According to r2SCAN+rVV10, Fr2AmBr4 [I4/mmm, #139] has a Vzz at the Fr nucleus of -5.80 ×10²¹ V/m² and an electric field gradient asymmetry η at the francium nucleus of 0.00.
According to r²SCAN, Rb3Ca(AsO4)2 [C2/m, #12] has a density of states effective mass for electrons of 3.8 mₑ, an effective density of states in the conduction band at 300 K of 1.8e+20 cm^-3, a spacing of the two lowest conduction bands in the spin channel of the CBM of 3.94 eV, a spin splitting between the conduction band edges of 3.53 eV, a hole mass of 4.6 mₑ and a hole DOS effective mass of 5.8 mₑ.
According to r2SCAN+rVV10, Sr3Te2Se [P-3m1, #164] has a dE_g/dP of -66.1 meV/GPa, a calculated derivative of the band gap with respect to ln V of 2.61 eV, a calculated direct-gap volume deformation potential aV of 1.92 eV and a bulk modulus (K) of 39.5 GPa.
According to r2SCAN+rVV10, LiUBr6 [C2/c, #15] has a calculated smallest direct band-gap energy Eg,dir of 1.62 eV and a calculated electronic band gap Eg with SOC included of 1.36 eV.